DFT results

r2SCAN meta-GGA gives monoclinic Li2RuCdH6 (Cm, no. 8) a field gradient Vzz (Li) of -0.34 ×10²¹ V/m², a field gradient's asymmetry (Li) of 0.23, a quadrupole coupling size (Li) of 0.327 MHz, a highest NQR line (Li) of 0.165 MHz, a field gradient Vzz (Ru) of 8.03 ×10²¹ V/m² and a field gradient's asymmetry (Ru) of 0.95.